the NaNO2 (010) surface (Imm2) (slab thickness = 10.8 Å) was studied in MS2 (remark: doubtful: it includes the strain energy of another functional's geometry), where its surface energy equals 0.40 J/m².
the PdAl2 (111) surface (Fm-3m) (slab thickness = 10.3 Å) was studied in PBEsol (remark: doubtful: it includes the strain energy of another functional's geometry), where its surface energy equals 1.22 J/m².
The (110) surface of Fe2PtPd (Pmmm) (6.5 Å film) was studied in SevenNet-0 (machine-learned potential), where its surface energy equals 1.46 J/m².
the GeS (11-20) surface (R3m) (slab thickness = 11.3 Å) was studied in PBEsol, where its surface energy equals 0.32 J/m².